DFT results

## adsorbate-free W(110), I atom (bonded to 3 W of the surface) of reacted EtI (split into C2H5 (on W) and I (on W)), adsorbed at an areal density of 0.88/nm²
PBEsol ΔSCF on r2SCAN+rVV10 geometries results
remark: not checked against measurements; other products may be lower
core-level I 3d5/2 binding-energy shift (relative to I bonded to C in gaseous EtI, after adding the adsorbate-free surface's work function): -1.22 eV

## Ru(0001) surface with a 1/4 ML p(2×2) oxygen adlayer in hcp hollow sites, I atom (bonded to C, and to Ru of the surface) of intact adsorbed EtI, adsorbed at an areal density of 0.99/nm²
r2SCAN ΔSCF on r2SCAN+rVV10 geometries results
remark: not checked against measurements
core-level I 3d5/2 binding-energy shift (relative to I bonded to C in gaseous EtI, after adding the adsorbate-free surface's work function): -0.85 eV
initial-state part of the I 3d5/2 shift (relative to I bonded to C in gaseous EtI, after adding the adsorbate-free surface's work function): 1.97 eV
final-state (screening) part of the I 3d5/2 shift (relative to I bonded to C in gaseous EtI, after adding the adsorbate-free surface's work function): -2.82 eV

## Ir(111)-(2×2) with 0.25 ML of O in fcc sites, I atom (in HfI3; bonded to Hf) of reacted HfI4 (split into HfI3 (on Ir and O) and I (on Ir)), adsorbed at an areal density of 0.98/nm²
RPBE ΔSCF on r2SCAN+rVV10 geometries results
remark: not checked against measurements; other products may be lower; a charge-transfer final state, so the main line may lie higher
I 3d5/2 core-electron binding energy shift (ΔCEBE) relative to I bound to Hf in an isolated HfI4 molecule once the adsorbate-free substrate's work function is added: -1.86 eV

## bare NiSi(010), in the setting Pnma, whose b is the shortest axis, I atom (bonded to Si, and to Si of the surface) of intact adsorbed SiH2I2, coverage 0.89 per nm²
PBEsol ΔSCF on r2SCAN+rVV10 geometries results
remark: not checked against measurements; the thin slab distorts; the surface is metastable, as it has a lower form; partly dissociated, with a bond stretched by over 18%; at best metastable, as a reacted form is lower
I 3d5/2 core-electron binding energy shift (ΔCEBE) relative to I bound to Si in an isolated SiH2I2 molecule once the adsorbate-free substrate's work function is added: -2.04 eV